DFT results

PET-OMat-S (machine-learned potential) gives tetragonal NiPt2Fe [I4/mmm, No. 139] (remark: without LO-TO splitting) a highest zone-center phonon frequency of 246 cm⁻¹.
MACE-MPA-0 (machine-learned potential) gives orthorhombic Cu2Se3 [Immm, No. 71] a volume of 19.9 Å³ per atom.